Calculated properties

1. copper antimony disulphide (CuSbS2) (Pnma, No. 62), applied [100]–[001] shear of +3.6%: PBEsol energy relative to the unstrained cell 2.233 meV/atom, shear stress 0.990 GPa
2. ordered Ge0.75Si0.25 (C2/m, No. 12), +1.6% (100) biaxial strain, out-of-plane dimension fixed: PBEsol energy relative to the unstrained cell 6.481 meV/atom, mean in-plane stress, positive in tension 2.856 GPa
3. TiF2Br2 (Cmmm, No. 65), -1% (010) biaxial strain: PBE+D3(BJ) energy relative to the unstrained cell 3.101 meV/atom, mean in-plane stress, positive in tension -1.616 GPa
4. ordered W0.8Mo0.2N (Amm2, No. 38), -1% [010] uniaxial strain: CHGNet 0.3.0 (machine-learned potential) energy relative to the unstrained cell 0.635 meV/atom, uniaxial stress, positive in tension -2.024 GPa
5. MgCdHF3 (Cmcm, No. 63), +1.5% (001) biaxial strain: PBEsol energy relative to the unstrained cell 1.674 meV/atom, mean in-plane stress, positive in tension 1.547 GPa
6. Mg2TiSiO6 (R3, No. 146), +2% [0001] uniaxial strain: PBE energy relative to the unstrained cell 3.093 meV/atom, uniaxial stress, positive in tension 5.064 GPa
7. cassiterite (tin(IV) oxide), +1% (110) biaxial strain: r2SCAN+SOC energy relative to the unstrained cell 4.015 meV/atom, mean in-plane stress, positive in tension 5.209 GPa
8. ordered AlSe0.625S0.375 (Pm, No. 6), +1.6% (001) biaxial strain: PET-OMat-S+D3(BJ) (machine-learned potential) energy relative to the unstrained cell 4.250 meV/atom, mean in-plane stress, positive in tension 1.780 GPa
9. ordered In0.5Ga0.5S0.5Se0.5 (P3m1, No. 156), +3.6% (0001) biaxial strain: PBE+D3(BJ) energy relative to the unstrained cell 17.86 meV/atom, mean in-plane stress, positive in tension 2.947 GPa
10. TiVSi4 (Amm2, No. 38), -1.2% (010) biaxial strain: PET-OMat-S (machine-learned potential) energy relative to the unstrained cell 2.798 meV/atom, mean in-plane stress, positive in tension -2.756 GPa
11. strontium titanium trioxide (SrTiO3) (R3m, No. 160), +1.5% (11-20) biaxial strain: PBE (remark: doubtful: the cells may differ in a second way, such as a distortion that only some of them made, so their differences needn't come from the stated change) energy relative to the unstrained cell 4.385 meV/atom
12. copper chromium disulfide (CuCrS2) (R3m, No. 160), -1% (0001) biaxial strain: MACE-MPA-0 (machine-learned potential) energy relative to the unstrained cell 1.651 meV/atom, mean in-plane stress, positive in tension -1.599 GPa
13. scheelite-type silver(I) perrhenate, +3.6% (100) biaxial strain, out-of-plane dimension fixed: r2SCAN energy relative to the unstrained cell 9.846 meV/atom, mean in-plane stress, positive in tension 3.192 GPa
14. germanium (Ge) (Ia-3, No. 206), -3% (111) biaxial strain: PET-OMat-S (machine-learned potential) energy relative to the unstrained cell 15.07 meV/atom, mean in-plane stress, positive in tension -3.822 GPa
15. Ru3AuAlB7 (Pm, No. 6), -1% (001) biaxial strain: PET-MAD-S 1.6 (machine-learned potential) energy relative to the unstrained cell 0.473 meV/atom, mean in-plane stress, positive in tension -2.886 GPa
16. Mn3PtNi2Sb3 (P3m1, No. 156), -2% (0001) biaxial strain: SevenNet-0 (machine-learned potential) energy relative to the unstrained cell 5.287 meV/atom, mean in-plane stress, positive in tension -2.251 GPa
17. InGaSeTe (P-6m2), +0.5% biaxial strain in the (0001) plane: PBE+D3(BJ) energy relative to the unstrained cell 0.264 meV/atom, mean in-plane stress, positive in tension 0.376 GPa
18. GaAlAsSb (Pmm2), -2% biaxial strain in the (001) plane: PBE energy relative to the unstrained cell 6.414 meV/atom, mean in-plane stress, positive in tension -1.926 GPa
19. In3P2Sb (Imm2, No. 44), applied [010]–[100] shear of +2.25%: BLYP energy relative to the unstrained cell 0.857 meV/atom, shear stress 0.383 GPa
20. ordered Mg0.5Zn0.5O (Cm, No. 8), -1% [100] uniaxial strain: PBE energy relative to the unstrained cell 0.459 meV/atom, uniaxial stress, positive in tension -1.149 GPa
21. CdTeMoO6 (P-42_1m, No. 113), -1.2% (001) biaxial strain: PET-OMat-S+D3(BJ) (machine-learned potential) energy relative to the unstrained cell 2.230 meV/atom, mean in-plane stress, positive in tension -2.135 GPa
22. Bi3SbS2Te4 (Cm, No. 8), applied [100]–[010] shear of +3.38%: LDA energy relative to the unstrained cell 2.951 meV/atom, shear stress 0.932 GPa
23. ordered W0.75Mo0.25O3 (P4mm, No. 99), -2% (001) biaxial strain: PBEsol (remark: doubtful) energy relative to the unstrained cell 15.76 meV/atom
24. alpha-ditin pyrophosphate (P2_1/c, No. 14), +3% (001) biaxial strain: PET-OMat-S (machine-learned potential) energy relative to the unstrained cell 4.630 meV/atom, mean in-plane stress, positive in tension 1.309 GPa